When a sheet of Mo2S3Te (C2/m) (2 layers) is calculated with rVV10, the harmonic average of the effective mass of holes over crystal directions is 2.325 mₑ.
When a sheet of YGaI4 (C2/m, no. 12) (layer count 1) is calculated with TASK, the harmonic average of the effective mass of holes over crystal directions is 0.665 mₑ.